Computed values

TASK predicts that V_O with 2 N substituted for 2 adjacent O near the amorphous SiO<sub>2</sub>/amorphous InGaZnO<sub>4</sub> interface (model 2) (0.5 Å into the amorphous InGaZnO4 from interface 2) (remark: one site in one model; a metastable level in HSE06; the defect moves or rebonds away from this site; includes a wider rearrangement of the stack; the same calculation in HSE06 missed its lab check) has a (-1/-2) charge transition level above the VBM of amorphous InGaZnO<sub>4</sub> of 1.01 eV. ωB97X-D3(BJ) gives gaseous MoO2H⁺ (triplet, rearranged, cation of: hydridodioxomolybdenum) a highest O Hirshfeld spin population of 0.09 and a Hirshfeld ρ<sub>s</sub>(H) of 0.00. r²SCAN+rVV10 gives wurtzite Al<sub>0.67</sub>Sc<sub>0.33</sub>N with 4.17% In on the cation sublattice (stress-free, one quasi-random Al30Sc16In2N48 cell) an Al effective coordination number of 4.0, a mean bond length around Al of 1.909 Å, a Sc effective coordination number of 4.0, a mean bond length around Sc of 2.076 Å, an In effective coordination number of 4.0 and a mean bond length around In of 2.133 Å. PBEsol + transition-state theory with r²SCAN vibrations gives the Ir adatom on the Si-terminated (011) surface of MnP-type IrSi (ideal cut, lowest-energy termination) (remark: the same calculation in r2SCAN missed its lab check on pure metals' adatoms; the perfect crystal would probably distort at 0 K; the crystal distorts easily, so it may depend on the cell) a log10 of the defect diffusivity perpendicular to [100] in cm²/s at 300 °C of -15.6. r²SCAN+rVV10//rev-vdW-DF2 predicts that the SiH<sub>3</sub>F(a) → SiH<sub>2</sub>F(a) + H(a) step on the C49-TiSi<sub>2</sub>(021) slab terminated by Si (bulk cell with a < c < b) (remark: the same calculation in rev-vdW-DF2 missed its lab check) has an activation energy (E<sub>a</sub>) relative to the adsorbed reactant state of 0.15 eV and a transition-state energy relative to the gas-phase reactant of -0.23 eV. r²SCAN (VASP) predicts that titanium replacing gallium at the intrinsic stacking fault on the (111) plane in gallium arsenide (GaAs) [F-43m, No. 216] (charge +1) has a Bader charge on Ti at the site closest to the fault plane of 1.5 e, a d<sub>min</sub>(Ti–As) at the site closest to the fault plane of 2.476 Å, an off-center displacement of Ti at the site closest to the fault plane of 0.02 Å, a Bader charge of Ti far from the fault of 1.5 e, a shortest Ti–As bond length far from the fault of 2.478 Å and a Ti off-site displacement (far from the fault plane) of 0.01 Å. rev-vdW-DF2//r²SCAN+rVV10 predicts that the reaction SiH2Br2(g) → SiH2Br* + Br* (dissociative adsorption; the two halves go to the two atoms of one dimer) at whichever two nearby dimer atoms give the lowest path (bare Si and bare Si) on 2×1 reconstruction of the clean Si(001) surface (2.36 nm² cell) (remark: not checked against measurements) has an E<sub>ads</sub> before reaction (negative = bound) of -0.55 eV and a product energy referenced to the separated reactants of -2.42 eV. r²SCAN on r²SCAN+rVV10 geometries predicts that Be in place of Al at the 180° domain wall on (11-20) in wurtzite AlN (the armchair inversion boundary, charge -1, one defect per 107 Å² of wall) (remark: not checked against measurements; uncorrected for its images' field, which can attract the wall) has an E<sub>bind</sub> (defect–wall, positive when attractive) of 0.128 eV and a magnitude of the energy change of the defect from one domain to the other of 0.000 eV.